When Zr4TeO11 in P-1 (temperature: 300) is calculated with HSE06, the lattice thermal conductivity along the most conductive direction at 300 K from the Boltzmann transport equation with HSE06 is 5.45 W/(m K), the orientation-averaged phonon thermal conductivity at 300 K excluding phonon-isotope scattering (BTE with the HSE06 hybrid functional) is 3.68 W/(m K), the 4-phonon scattering normalised by total scattering for heat-transporting modes at 300 K (phonon Boltzmann equation, HSE06 hybrid DFT) is 11.9 %, the phonon mean free path at which the normalized cumulative κL reaches 0.5 (BTE with HSE06, T = 300 K) is 7.8 nm, the κ_lat (a axis, 300 K, HSE06 BTE) is 2.66 W/(m K) and the κ_lat along the b axis at 300 K from the phonon Boltzmann equation in HSE06 is 5.39 W/(m K). When 4H-aluminum nitride in #186 is calculated with HSE06, the lattice thermal conductivity along the most conductive direction at 300 K from the Boltzmann transport equation with HSE06 is 258.24 W/(m K).